clean Ta(110), band of the bend of CH bonded to two C and Ru (mixed with the C-C stretch of CH bonded to two C and Ru; the 4th highest in wavenumber of 6 such; 2 modes per cell) at the reacting site after the step RuCp2 → Ru(C5H5)* + C5H5*, 1.2 nm² per periodic cell
functional: r2SCAN+rVV10
remark: such values missed their lab check in r2SCAN+rVV10; the product may have lower forms
mean harmonic wavenumber weighted by IR intensity: 1020 1/cm
harmonic wavenumber ν̃ of the deuterated analogue (D instead of H): 778 1/cm

(0001)-oriented β-Si3N4 with 6.0 NH2 and 6.0 NH surface species per nm², band of the rock of CH3 bonded to C (mixed with the C-C stretch of CH3 bonded to C; 2 modes per cell) at the reacting site after the step N-H* + Ru(EtCp)(dmpd) → N-Ru(EtCp)* + Hdmpd (dmpd = 2,4-dimethylpentadienyl), 1.5 nm² per periodic cell
functional: DFT-PBEsol
remark: such values missed their lab check in r2SCAN+rVV10; the product may have lower forms
mean harmonic wavenumber weighted by IR intensity: 1045 1/cm

hydroxylated α-cristobalite SiO2(101) (single silanols, 4.9 OH/nm²), band of the bend of CH bonded to two C and Hf (the 5th highest in wavenumber of 6 such; 2 modes per cell) at the reacting site before the step O-Hf(C5H5)(NMe2)(OH)* + H2O → O-Hf(C5H5)(OH)2* + HNMe2 (earlier: HfCp(NMe2)3 binds at O-H and loses NMe2 as HNMe2, then H2O replaces the grafted group's NMe2 with OH, releasing HNMe2), 1.6 nm² per periodic cell
functional: rev-vdW-DF2
remark: such values missed their lab check in r2SCAN+rVV10
mean harmonic wavenumber weighted by IR intensity: 891 1/cm

clean Ir(111), band of the in-plane vibration of H bonded to three Ir (the 3rd highest in wavenumber of 3 such; one mode per cell) at the reacting site after the step SiH3* → SiH2* + H* (earlier: SiH4 dissociates at its bond to H), 1.0 nm² per periodic cell
functional: r2SCAN+rVV10
remark: such values missed their lab check in r2SCAN+rVV10; one H had left the Si atom beforehand, which the equation doesn't show; the product may have lower forms
harmonic frequency: 429 1/cm
harmonic wavenumber ν̃ of the deuterated analogue (D instead of H): 303 1/cm

wurtzite aluminium nitride, complex formed by a zirconium substitutional on aluminum and the hydrogen interstitial (Zr_Al–H_i), charge -1, Cs symmetry, local vibrational mode: the 3rd highest of 3
functional: RPBE at r2SCAN's lattice
harmonic vibrational frequency: 1215 1/cm

zinc-blende ZnS(110), with one H2S for each top Zn, a third of them split into SH and H, band of the wag of SH2 bonded to Zn (the highest in wavenumber of 3 such; one mode per cell) at the reacting site after the step S-H* + MoO2Cl2 → S-MoO2Cl* + HCl, 1.2 nm² cell
functional: rev-vdW-DF2
remark: the product may have lower forms
harmonic frequency: 611 1/cm

B3 aluminium arsenide, complex formed by an oxygen substitutional on arsenic and a silicon substitutional on aluminum (O_As–Si_Al), charge 0, C3v symmetry, local vibrational mode: the 6th highest of 8, mostly of atoms other than the defect's O and Si, in a phonon gap
functional: DFT-r2SCAN
remark: its lab check passed, but had no case like this
harmonic vibrational frequency: 288 1/cm

amorphous InGaZnO4 with 6.9 OH/nm², band of the O-H stretch of hydrogen-bonded OH bonded to In and Zr (one mode per cell) at the reacting site after the step O-ZrCl3* + H2O → O-ZrCl2(OH)* + HCl (earlier: ZrCl4 binds at O-H and loses Cl as HCl), 1.2 nm² per periodic cell
functional: rev-vdW-DF2
remark: such values missed their lab check in r2SCAN+rVV10; one small patch, and a learned potential made the glass; other bonds also changed, which the equation doesn't show; the product may have lower forms
harmonic frequency: 2928 1/cm

bare Co(0001), band of the Mo-Cl stretch of Cl bonded to Mo (one mode per cell) at the reacting site after the step MoO2Cl2 → MoO2Cl* + Cl*, 0.8 nm² cell
functional: r2SCAN+rVV10
remark: such values missed their lab check in r2SCAN+rVV10; the product may have lower forms
harmonic frequency: 403 1/cm

wurtzite GaN in P63mc, P on N's site next to a vacancy of N, charge 0, Cs symmetry, local vibrational mode: the highest of 3, mainly a stretch of Ga-P, in a phonon gap
functional: RPBE at r2SCAN's lattice
remark: its lab check passed, but had no case like this
harmonic vibrational frequency: 460 1/cm

clean Mo(110), band of the Mo-O stretch of O bonded to C and Mo (one mode per cell) at the reacting site after the step W(CO)6 → W(CO)5* + CO*, 1.1 nm² per periodic cell
functional: DFT-PBEsol
remark: such values missed their lab check in r2SCAN+rVV10; the product may have lower forms
harmonic frequency: 365 1/cm

α-SnO in P4/nmm, interstitial H, charge +1, C1 but nearly Cs symmetry, local vibrational mode: the 3rd highest of 3, a bend or wag of H across its bond to O
functional: RPBE at r2SCAN's lattice
remark: the structure may be metastable in r2SCAN
harmonic vibrational frequency: 763 1/cm

dimerized Ge(100) slab (2×1 reconstruction, one terminal H per dimer atom), band of the rock of CH3 bonded to C (mixed with the rock of CH2 bonded to C and N; the 2nd highest in wavenumber of 3 such; one mode per cell) at the reacting site after the step Ge-H* + Hf(NEtMe)4 → Ge-Hf(NEtMe)3* + HNEtMe, 1.3 nm² per periodic cell
functional: rev-vdW-DF2
remark: the product may have lower forms
harmonic frequency: 771 1/cm

clean W(110), band of the symmetric W-O stretch of O bonded to Mo and three W (one mode per cell) at the reacting site after the step MoO2Cl* → MoO2* + Cl* (earlier: MoO2Cl2 dissociates at its bond to Cl), 1.1 nm² per periodic cell
functional: rev-vdW-DF2
remark: such values missed their lab check in r2SCAN+rVV10; other bonds also changed, which the equation doesn't show; the product may have lower forms
harmonic frequency: 461 1/cm

dimerized Si(100) slab (2×1 reconstruction, one terminal H per dimer atom), band of the antisymmetric deformation of CH3 bonded to C (12 modes per cell) at the reacting site after the step Si-H* + Mo(NtBu)2(NMe2)2 → Si-Mo(NtBu)2(NMe2)* + HNMe2, 1.2 nm² per periodic cell
functional: DFT-PBEsol
remark: the product may have lower forms
mean harmonic wavenumber weighted by IR intensity: 1411 1/cm

Ru(0001), with a quarter layer of O in hcp hollows (2×2), band of the symmetric C-H stretch of CH3 bonded to Al (one mode per cell) at the reacting site after the step AlMe3 → AlMe2* + Me*, 1.0 nm² cell
functional: DFT-PBEsol
remark: such values missed their lab check in r2SCAN+rVV10; the product may have lower forms
harmonic frequency: 2945 1/cm

monoclinic HfO2 in P21/c, La on Hf's site next to interstitial H, charge -2, C1 symmetry, local vibrational mode: the 2nd highest of 3
functional: DFT-r2SCAN
harmonic vibrational frequency: 1245 1/cm
harmonic wavenumber for a supercell of 96 lattice sites with single-k-point sampling: 1253 1/cm
wavenumber ν̃ in the harmonic approximation for ²H on the defect's H site: 902 1/cm

hydroxylated (0001) surface of α-Al2O3 at a bridging OH coverage of 15.3 nm⁻², band of the symmetric Al-O stretch of O bonded to three Al (mixed with the rock of CH3 bonded to Al; one mode per cell) at the reacting site after the step O-SiMe3* + AlMe3 → O-AlMe2* + SiMe4 (earlier: SiMe3(NMe2) binds at O-H and loses NMe2 as HNMe2), 1.4 nm² per periodic cell
functional: DFT-PBEsol
remark: such values missed their lab check in r2SCAN+rVV10; the product may have lower forms; less sure, as it couples to atoms that were held
harmonic frequency: 603 1/cm

zinc-blende cadmium(II) telluride in #216, complex formed by a chlorine substitutional on tellurium and a phosphorus substitutional on tellurium (Cl_Te–P_Te), charge 0, Cs symmetry, local vibrational mode: the 4th highest of 4, mostly of atoms other than the defect's P and Cl
functional: DFT-r2SCAN
remark: may lie within the host's longitudinal optical band
harmonic vibrational frequency: 161 1/cm

zinc-blende ZnSe in #216, complex formed by an aluminum substitutional on zinc and the hydrogen interstitial (Al_Zn–H_i), charge 0, C3v symmetry, local vibrational mode: the 2nd highest of 3, a bend or wag of H across its bond to Al, 2-fold degenerate
functional: DFT-r2SCAN
harmonic vibrational frequency: 818 1/cm
harmonic wavenumber for a supercell of 64 lattice sites with single-k-point sampling: 820 1/cm
wavenumber ν̃ in the harmonic approximation for ²H on the defect's H site: 583 1/cm

cubic calcium difluoride, complex formed by a sodium substitutional on calcium and the fluorine self-interstitial (Na_Ca–F_i), charge 0, Cs symmetry, local vibrational mode: the highest of 3, an asymmetric F-F-F stretch
functional: PBEsol at r2SCAN's lattice
remark: the structure may be metastable in r2SCAN; the structure changed as it relaxed
harmonic wavenumber for a supercell of 72 lattice sites with single-k-point sampling: 604 1/cm

clean Si0.5Ge0.5(001)-2×1, band of the antisymmetric deformation of CH3 bonded to Si (2 modes per cell) at the reacting site after the step SiH3CH3(g) → SiH2CH3* + H* (at the two atoms of one dimer (bare Si and bare Si)), 2.5 nm² per periodic cell
functional: r2SCAN+rVV10
remark: the product may have lower forms
mean harmonic wavenumber weighted by IR intensity: 1441 1/cm
harmonic wavenumber ν̃ of the deuterated analogue (D instead of H): 1040 1/cm

hexagonal germanium oxide, hydrogen interstitial (H_i), charge +1, C1 symmetry, local vibrational mode: the 3rd highest of 3, a bend or wag of H across its bond to O, in a phonon gap
functional: HSE06 at r2SCAN's lattice
remark: its lab check passed, but had no case like this
harmonic vibrational frequency: 704 1/cm

MgO (magnesia) in #225, complex formed by a boron substitutional on magnesium and a titanium substitutional on magnesium (B_Mg–Ti_Mg), charge +1, C1 symmetry, local vibrational mode: the 2nd highest of 4
functional: RPBE at r2SCAN's lattice
remark: its lab check passed, but had no case like this
harmonic vibrational frequency: 1091 1/cm